Formula, System, Functional, Remark, Result
a-SiO2 (4.1 F/nm²), "etch step (*O)SiF3 + HCl(g) → *OH + SiClF3(g) (HCl breaking the last Si-O back bond; once the site has reacted with 2 HF), surface Si with pre-reaction bonds to F of 1.56, 1.57 and 1.57 Å and to O of 1.60 Å, of which the 1.60 Å one breaks, lateral cell area 1.45 nm²", r²SCAN+rVV10, "one patch of a glass that a learned potential made; one site of one small amorphous model; the surface is metastable, as it has a lower form", Si-Cl distance at the transition state (a bond that the reaction forms) 2.39 Å; O-H distance at the transition state (a bond that the reaction forms) 1.25 Å; scissile Cl–H bond length in the transition structure 1.52 Å; scissile Si–O bond length in the transition structure 1.74 Å; lower bound on the wavenumber of the unstable (imaginary) mode at the TS 788 cm⁻¹
H/Ge(111) at a coverage of one H on every top-layer Ge atom, "etch step (*Ge)SiCl3 + HCl(g) → *GeH + SiCl4(g) (HCl breaking the last Si-Ge back bond), periodic slab with a lateral area of 1.25 nm²", r²SCAN+rVV10, -, Si-Cl distance at the transition state (a bond that the reaction forms) 2.70 Å; Ge-H distance at the transition state (a bond that the reaction forms) 1.95 Å; scissile Cl–H bond length in the transition structure 1.77 Å; scissile Si–Ge bond length in the transition structure 2.86 Å; lower bound on the wavenumber of the unstable (imaginary) mode at the TS 775 cm⁻¹
H/Si(110) at a coverage of one H on every top-layer Si atom, "etch step (*Si)(*SiH)2Si(CH3) + HCl(g) → (*Si)(*SiH)SiCl(CH3) + *SiH2 (HCl breaking the Si-Si chain bond), periodic slab with a lateral area of 1.25 nm²", r²SCAN+rVV10, -, Si-Cl distance at the transition state (a bond that the reaction forms) 2.80 Å; Si-H distance at the transition state (a bond that the reaction forms) 1.61 Å; scissile Cl–H bond length in the transition structure 2.11 Å; TS bond distance of the Si–Si bond cleaved in the reaction 2.88 Å; lower bound on the wavenumber of the unstable (imaginary) mode at the TS 272 cm⁻¹